Calculated properties

NbMo5 (Cmmm), (010) surface, 6.7 Å film by PBEsol (remark: doubtful: it includes the strain energy of another functional's geometry) -> specific surface energy 3.20 J m⁻²
AgI (No. 225), S replacing I (SI), 25% S substitution by PBEsol -> cell parameter a 5.801 angstrom, mean distance between the dopant and its 6 nearest neighbours 2.901 angstrom, volume change per atom -8.920 %
monoclinic Ga2S3 (Cc) by HSE06@PBE -> calculated band gap 2.60 eV [experimental value: band gap 3.2 eV]
BiPO₄ (No. 63), (001) face, slab thickness = 10.8 Å by r2SCAN -> E_vac − E_CBM 3.14 eV
Al₅GaP₆ (No. 6), neutral vacant P site (VP) (site 6 of 6), pure-element reservoirs, 24-atom supercell by PET-MAD-S 1.6 (machine-learned potential) -> E_form 4.29 eV
zinc-blende BP (F-43m), (110) surface, 11.2 Å film by r2SCAN (remark: doubtful: it includes the strain energy of another functional's geometry) -> specific surface energy 2.11 J m⁻²
CrB-type ScSi, (001) face, slab thickness = 5.5 Å by PBEsol -> average nearest-neighbour interatomic distance 2.575 angstrom, geometric slab thickness excluding atomic radii 3.843 angstrom, shortest interatomic distance 2.372 angstrom
Sn₄S₅Se₃ (No. 8) by PBEsol -> cell parameter a 12.75 angstrom, lattice constant b 7.540 angstrom, lattice constant c 7.367 angstrom
Al2SeS, sheet by HSE06 (remark: doubtful) -> ionization energy 5.82 eV
SnGe₂SeTe₂ (No. 8), (010) face, slab thickness = 4.2 Å by PET-OMat-S (machine-learned potential) -> specific surface energy 0.15 J m⁻²
Ti3MoAl8 (Imm2), neutral O interstitial, 24-atom cell by r2SCAN -> electronic DOS in a window of about ±0.4 eV centered on the Fermi energy 0.533 states/eV per atom
CO₂ (No. 152), (0001) face, slab thickness = 7.7 Å by PBEsol -> specific surface energy -0.78 J m⁻²
Ge₃Si₅ (No. 8), neutral vacant Ge site (VGe) (site 3 of 3), supercell of 32 atoms by PBE (remark: doubtful) -> net spin magnetization integrated over the cell 0.371 μ_B, maximum local spin moment 0.044 μ_B
MnSnGe (P4/nmm), (100) surface, 8.6 Å film by SevenNet-0 (machine-learned potential) (remark: not the ground state) -> specific surface energy 0.52 J m⁻²
L10 NiFe (P4/mmm) by PBEsol -> electronic DOS in a window of about ±0.2 eV centered on the Fermi energy 0.627 states/eV per atom, Fermi-surface average of vF 4.505 10⁵ m/s, spin polarisation of the electronic states near the Fermi level -30.32 %, maximum local spin moment 2.522 μ_B [experimental value: Fe0.5Ni0.5 (alloy, Fm-3m): ordered moment 2.6 μB (for Fe, neutron diffraction and magnetometry)]
YNi2Si2 (I4/mmm), Sb substituting for Si, 1 in 10 by PET-MAD-S 1.6 (machine-learned potential) -> ΔE_sub 0.81 eV
CdMgS₂ (No. 166), (112̄0) face, slab thickness = 3.8 Å by HSE06@PBE -> calculated direct band gap 2.494 eV
NiPdCoFe (No. 6) by EAM (force field) (remark: doubtful: it relaxed to a cell whose proportions differ from the given one's by over 8%) -> incompressibility 165 GPa
WNbS₂Se₂ (No. 187), neutral vacant W site (VW), supercell of 24 atoms by PBE -> electronic DOS in a window of about ±0.4 eV centered on the Fermi energy 0.732 states/eV per atom
GaAs, (110) film, about 10 Å thick, with Sb for the outermost As by PBE -> calculated direct band gap 0.597 eV
GeSi3 (Pmn21), (010) surface, 7.8 Å film, hydrogen-capped by PBE -> ionization energy 4.75 eV
SnNiCuAg (No. 31) by MACE-MPA-0 (machine-learned potential) -> incompressibility 105 GPa
Sn₃SSe₂ (No. 164), (101̄0) face, slab thickness = 10.8 Å by HSE06 -> calculated direct band gap 0.530 eV
V₂TiHfO₈ (No. 6) by PBEsol -> heat of formation -2.83 eV/atom